First-principles data

Crystal	Symmetry	Method	Result
Al2GeTe	I-42d, No. 122	HSE06	hole mass (harmonic mean over directions) 0.228 m_e
Cu2CoSc3	Cmmm, No. 65	PBEsol	volume 15.9 Å³/atom